Q: What does r2SCAN give for Sr2NiIr3Sn4 in P-4m2?
A: The spectral extent of optical hyperbolicity is 0.00 eV and the mean imaginary dielectric constant ε₂ due to interband transitions at wavelengths of 800 to 2500 nm is 40.

Q: What does r2SCAN+rVV10 give for Y2SbTe in R3m?
A: The spectral extent of optical hyperbolicity is 0.33 eV and the mean imaginary dielectric constant ε₂ due to interband transitions at wavelengths of 800 to 2500 nm is 7.9.

Task: estimate the r2SCAN result for LaRh2Cu2B in #35.
Answer: spectral extent of optical hyperbolicity 0.00 eV and mean imaginary dielectric constant ε₂ due to interband transitions at wavelengths of 800 to 2500 nm 40

Q: What does r2SCAN give for Ba2Pt4InSb3 in #115?
A: The spectral extent of optical hyperbolicity is 0.00 eV and the mean imaginary dielectric constant ε₂ due to interband transitions at wavelengths of 800 to 2500 nm is 27.

Task: estimate the r2SCAN result for MgIr3 in #65.
Answer: spectral extent of optical hyperbolicity 0.00 eV and mean imaginary dielectric constant ε₂ due to interband transitions at wavelengths of 800 to 2500 nm 59

Task: estimate the r2SCAN+rVV10 result for La3Te2S in #164.
Answer: spectral extent of optical hyperbolicity 0.00 eV and mean imaginary dielectric constant ε₂ due to interband transitions at wavelengths of 800 to 2500 nm 14

Task: estimate the r2SCAN result for Sc2Pt4Al3 in Cmce.
Answer: spectral extent of optical hyperbolicity 0.00 eV and mean imaginary dielectric constant ε₂ due to interband transitions at wavelengths of 800 to 2500 nm 41

Q: What does r2SCAN give for Y2IrPd in #123?
A: The spectral extent of optical hyperbolicity is 0.00 eV and the mean imaginary dielectric constant ε₂ due to interband transitions at wavelengths of 800 to 2500 nm is 23.